We ran r2SCAN on Ti2MnCo3 in Cmmm and found that its ħω_p (intraband, unscreened) is 3.67 eV, its smallest principal value of unscreened ħω_p is 3.26 eV, its lowest plasmon excitation energy is 15.89 eV, its opaque-surface solar absorptance α_sol is 48 %, its visible transmittance T_vis at a film thickness of 10 nm is 15 % and its spectral width of the hyperbolic regime is 0.00 eV.
We ran r2SCAN on Zr5NbZn4 intermetallic in P4/mmm and found that its ħω_p (intraband, unscreened) is 3.38 eV, its smallest principal value of unscreened ħω_p is 2.08 eV, its lowest plasmon excitation energy is 15.89 eV, its opaque-surface solar absorptance α_sol is 43 %, its visible transmittance T_vis at a film thickness of 10 nm is 20 % and its spectral width of the hyperbolic regime is 0.00 eV.
When niobium tungsten boride (NbWB2) in Pmc21 is calculated with r2SCAN, the ħω_p (intraband, unscreened) is 5.80 eV, the smallest principal value of unscreened ħω_p is 5.46 eV, the −ε1/ε2 at 633 nm is 0.04, the opaque-surface solar absorptance α_sol is 38 %, the visible transmittance T_vis at a film thickness of 10 nm is 25 % and the spectral width of the hyperbolic regime is 0.00 eV.
When hafnium cobalt ruthenium carbide (HfCoRu2C) in P4/mmm is calculated with r2SCAN, the ħω_p (intraband, unscreened) is 2.90 eV, the smallest principal value of unscreened ħω_p is 2.60 eV, the lowest plasmon excitation energy is 12.79 eV, the opaque-surface solar absorptance α_sol is 50 %, the visible transmittance T_vis at a film thickness of 10 nm is 21 % and the spectral width of the hyperbolic regime is 0.00 eV.